Computed values

Na2BeCoO4 (Pc) / r²SCAN / theoretical density: 3.19 g/cc / decomposition energy (negative if stable): 62 meV per atom / cohesive energy per atom: 4.54 eV atom⁻¹
SrBe$_{2}$N$_{2}$ (I4/mcm) / GGA-PBE / G: 67.6 GPa / Young's modulus E: 167 GPa
Se4O8 (I-4) / r²SCAN+D4 / theoretical density: 2.99 g/cc / decomposition energy (negative if stable): 90 meV per atom [lab value: Se4O8 (downeyite, P42/mbc): density = 4.161 g/cm³ (X-ray)]
Bi$_{5}$Re$_{2}$O$_{12}$ (C2/m) / GGA-PBEsol / formation energy: -1.37 eV atom⁻¹
LiIr$_{2}$Ge (Fm$\bar{3}$m) / a learned potential, on a structure that the potential relaxed and DFT didn't / V$_{MLIP}$ (MLIP-relaxed geometry, not DFT-relaxed): 12.59 Å³ per atom / formation energy from a machine-learning potential on its own relaxed structure without DFT relaxation: -0.404 eV atom⁻¹ / MLIP energy above competing phases (MLIP-relaxed structure, no DFT relaxation): -75 meV per atom
RbNi$_{2}$P$_{2}$ (Cmcm) / r²SCAN+rVV10 / net spin moment: 0.00 μB per atom
NaSi$_{2}$N$_{3}$ (Cmc2$_{1}$) / AFQMC on cohesion (against r²SCAN) / ΔE$_{coh}$ (AFQMC − DFT): 0.06 eV atom⁻¹
KY$_{2}$Ti$_{2}$O$_{5}$S$_{2}$ (P4/mmm) / r²SCAN (remark: the magnetic order is undecided) / net spin moment: 0.08 μB per atom
TlInSi$_{2}$Se$_{6}$ (I4/mcm) / r²SCAN+rVV10 / theoretical density: 4.79 g/cc / decomposition energy (negative if stable): 47 meV per atom / cohesive energy per atom: 3.62 eV atom⁻¹
Cs$_{2}$Co$_{2}$O$_{5}$ (Cmc2$_{1}$) / r²SCAN+U / computed E$_{g}$ (direct): 1.61 eV
MnFeGaO4 (Imma) / r²SCAN+U / G: 66 GPa / Young's modulus E: 177 GPa
NpTeSe (Immm) / r²SCAN+rVV10 / formation energy: -1.49 eV atom⁻¹